Within r2SCAN+rVV10, a surface Al atom (bonded to 3 O, and to N of the adsorbate; 0.7 Å below the adsorbate-free surface's top heavy atom) beside intact adsorbed NH on amorphous Al2O3 with a surface OH density of 7.2 nm⁻² (coverage 0.90 × 10¹⁴ cm⁻²) (remark: one small patch, and a learned potential made the glass; the surface is metastable, as it has a lower form; at best metastable, as a reacted form is lower; a bond of the surface opens) is found to have a shortest Al-O bond distance of 1.70 Å, a longest Al–O bond length of 1.84 Å and a r(Al_surf–N_ads) of 1.89 Å. The reaction Ru* + 2 HCl(g) + 2 CO(g) → RuCl2(CO)2(g) + H2(g) at the added Ru atom (originally bonded to 3 Ru) on adatom on Ru(0001) (surface unit cell of 1.57 nm²) was studied in RPBE//r2SCAN+rVV10 (remark: not checked against measurements; its electronic state is in doubt), where its energy of the overall reaction per atom removed equals -2.46 eV.